Calculated properties

Ru2Al3 (space group I4/mmm), interstitial S, under 1 bar of S2, if no compound forms; PBEsol on rescaled r2SCAN geometries (remark: not checked against measurements); log10 of the sulfur solubility (atoms per host atom) at 100 °C: -21.9; log10 of the sulfur solubility (atoms per host atom) at 400 °C: -14.7; log10 of the sulfur solubility (atoms per host atom) at 800 °C: -11.3
Ni3Si (space group Pm-3m), interstitial S, under 1 bar each of H2S and H2, if no compound forms; r2SCAN+rVV10 on rescaled r2SCAN geometries (remark: not checked against measurements; the small cell strains the interstitial, raising its energy); log10 of the sulfur solubility (atoms per host atom) at 100 °C: -60.6; log10 of the sulfur solubility (atoms per host atom) at 400 °C: -34.6; log10 of the sulfur solubility (atoms per host atom) at 800 °C: -22.4